{"formula": "O(2×1)/Mo(110) with threefold-hollow adsorption at θ_O = 0.5", "case": "surface Mo atom (bonded to O and 10 Mo, and to Cl of the adsorbate; 1.1 Å below the adsorbate-free surface's top heavy atom) beside intact adsorbed AlMe2Cl, 0.89 nm⁻² coverage", "xc": "r2SCAN on r2SCAN+rVV10 geometries", "remark": "at best metastable, as a reacted form is lower", "Bader charge of Mo (ground state) [e]": 0.51, "Bader charge of Mo (with the core hole, counting its charge) [e]": 0.07}
{"formula": "the reaction Ru(dmbd)* + O* → Ru(CH3C(CH)C(CH2)CH3)* + OH* on Ru(0001)", "case": "dmbd: 2,3-dimethylbutadiene", "xc": "RPBE//rev-vdW-DF2", "activation barrier from the separately adsorbed reactants [eV]": 1.65}